First-principles data

Calculations on Cs2AgCl7 (I4/mmm) (+2.4% uniaxial strain along [001]) with DD-RSH-CAM yield a calculated minimum direct energy gap of 2.601 eV.
Calculations on Sc3AlN4 (I4/mmm) (at 2.5 GPa) with HSE12s yield a calculated minimum direct energy gap of 1.558 eV.
With B1WC, we obtain for In3AlSb4 (P-4m2) a calculated minimum direct energy gap of 0.788 eV.
With LDA, we obtain for Cs2CdS2 (Ibam) (-0.8% biaxial strain in the (010) plane) a calculated minimum direct energy gap of 2.344 eV.